Compound	System	Method	Remark	Result
Cu₂O(100) with 5.6 bridging OH/nm² (model of native copper oxide)	reaction O-[C6H11]* + HfCl4 → O-HfCl3* + [C6H11]Cl at a full inhibitor layer of 3-hexyne (bound by hexyne + H* → C6H11*; 2.8 per nm²), lateral cell area 1.43 nm², under 10 Pa of gas	transition-state theory on HSE06-D3(BJ)//r2SCAN+rVV10	not checked against measurements; a higher saddle may lie on the way; an unconfirmed saddle; other bonds change too; the separated products may be too high; with estimated vibrations	log10 of the net rate per site in s⁻¹, ignoring competing reactions (150 °C) -29.4; log10 of the net rate per site in s⁻¹, ignoring competing reactions (250 °C) -21.9; log10 of the net rate per site in s⁻¹, ignoring competing reactions (350 °C) -18.4
clean TiN(100)	reaction [C2H3O2]* + RuCpEt(CO)2 → [C2H3O2]Ru(C5H5)Et(CO)* + CO (RuCpEt(CO)2 = dicarbonyl(cyclopentadienyl)(ethyl)ruthenium) at a full inhibitor layer of acetic acid (bound by AcOH → C2H3O2* + ½ H2; 5.6 per nm²), lateral cell area 1.78 nm², under 10 Pa of gas	transition-state theory on optB88-vdW//r2SCAN+rVV10	not checked against measurements; from a constrained structure, not a true saddle; the final products' energy is unknown; with estimated vibrations	log10 of the net rate per site in s⁻¹, ignoring competing reactions (150 °C) -56.2; log10 of the net rate per site in s⁻¹, ignoring competing reactions (250 °C) -45.9; log10 of the net rate per site in s⁻¹, ignoring competing reactions (350 °C) -38.8
H/Co(0001) (θ = 1 ML, fcc hollows)	reaction MoCl5 → MoCl4* + Cl*, A = 0.84 nm² per cell	r2SCAN+rVV10	not checked against measurements; a product has no bond to the surface, and might desorb	reaction energy (from the separated reactants to the adsorbed products) -0.27 eV
bare Ru(0001) vs. amorphous Si₃N₄ with 4.3 F and 4.3 NH per nm²	initial uptake of bis(ethylcyclopentadienyl)ruthenium with no inhibitor, gas-phase precursor at a pressure of 10 Pa	transition-state theory on r2SCAN+rVV10 (no better than guessing on published processes)	this method missed its lab check on sticking probabilities; first steps on ideal surfaces, not a film's selectivity; one patch of a glass that a learned potential made; the slab has a lower form; this approach missed its lab check on selectivity; uptake on Ru(0001) may be too high	log10 of the uptake rate on Ru(0001) over that on fluorinated Si3N4 (250 °C) 22.0; log10 of the uptake rate on Ru(0001) over that on fluorinated Si3N4 (350 °C) 18.4
bare Ru(0001)	reaction [C6H5O]* + Hf(NMe2)4 → NMe2* + [C6H5O]Hf(NMe2)3* (Hf(NMe2)4 = tetrakis(dimethylamido)hafnium) at a full inhibitor layer of phenol (bound by phenol → C6H5O* + ½ H2; 2.5 per nm²), less one molecule per cell,, 1.57 nm² cell	r2SCAN+rVV10	not checked against measurements; an unconfirmed saddle	transition-state energy (relative to the separated reactants) -0.33 eV; activation barrier (from the adsorbed state) 0.81 eV
Si(100)-(2×1), with one H on each dimer atom, carrying the product of Si-H* + Ru(cymene)(chd) → Si-Ru(cymene)(chd·H)*	reaction Ru(cymene)(chd·H)* + H2 → Ru(chd·H)(H2)* + cymene (with further changes of bonds), A = 1.18 nm² per cell	rev-vdW-DF2//r2SCAN+rVV10	not checked against measurements; other bonds change too; the gaseous product is hardly bound there; the precursor's own reaction is doubtful	reaction energy (from the separated reactants to the adsorbed products) 0.24 eV
pristine Cu(111)	dichlorodimethylsilane adsorbed, A = 0.88 nm² per cell	transition-state theory on rev-vdW-DF2//r2SCAN+rVV10	this method missed its lab check on desorption	log10 of the rate constant of molecular desorption in s⁻¹ (150 °C) 12.4
bare amorphous Al2O3	tricarbonyl(trimethylenemethane)ruthenium adsorbed on a full inhibitor layer of aniline (bound by aniline → C6H6N* + H*; 2.7 per nm²), 1.11 nm² cell	ωB97M-V//r2SCAN+rVV10	not checked against measurements; one patch of a glass that a learned potential made	molecular adsorption energy (negative if bound) -1.12 eV
a-HfO₂ (6.7 OH/nm²)	inhibitor layer of 1-octanethiol (bound by OctSH + OH* → C8H17S* + H2O), A = 1.19 nm² per cell	r2SCAN+rVV10	this method missed its lab check on layers' densities and losses; one patch of a glass that a learned potential made	reaction energy per added molecule (from 0 to 0.8 per nm²) -0.59 eV
a-InGaZnO₄ (6.9 OH/nm²)	RuO4 adsorbed, A = 1.16 nm² per cell	transition-state theory on optB88-vdW//r2SCAN+rVV10	not checked against measurements; one patch of a glass that a learned potential made; the slab has a lower form	Arrhenius activation energy of molecular desorption (250 °C) 0.72 eV; log10 of the rate constant of molecular desorption in s⁻¹ (150 °C) 8.3; log10 of the rate constant of molecular desorption in s⁻¹ (250 °C) 10.0; log10 of the rate constant of molecular desorption in s⁻¹ (350 °C) 11.1; log10 of the rate constant of molecular desorption in s⁻¹ (450 °C) 11.9
wurtzite CoO(0001) with 5.7 bridging OH per nm² (a model of cobalt's native oxide), carrying the product of O-H* + Mo(NtBu)2(NMe2)2 → O-Mo(NtBu)2(NMe2)* + HNMe2	H2 adsorbed, A = 1.40 nm² per cell	rev-vdW-DF2//r2SCAN+rVV10	not checked against measurements; the reference surface relaxed to a lower form; this method nearly closes the oxide's gap	molecular adsorption energy (negative if bound) -0.06 eV
distorted bare cubic TaN(100) surface	reaction [C4H9O3P]H* + MoCl5 → [C4H9O3P]MoCl4* + HCl at a full inhibitor layer of butylphosphonic acid (bound by BuPO3H2 → PC4H10O3* + ½ H2; 5.2 per nm²), less one molecule per cell,, lateral cell area 1.54 nm², under 10 Pa of gas	transition-state theory on optB88-vdW//r2SCAN+rVV10	not checked against measurements; a structure isn't fully relaxed; an upper limit; each molecule is taken to wait as the bound ion; from a constrained structure, not a true saddle; its electronic state is in doubt; the adsorbed precursor is ionized, so this holds only at about one per cell; the final products' energy is unknown; the ideal slab's distortion is peculiar to this cell; the reference layer relaxed to a lower form; the true top may be higher; with estimated vibrations	log10 of the net rate per site in s⁻¹, ignoring competing reactions (250 °C) -14.5; log10 of the net rate per site in s⁻¹, ignoring competing reactions (400 °C) -9.0; log10 of the net rate per site in s⁻¹, ignoring competing reactions (550 °C) -5.6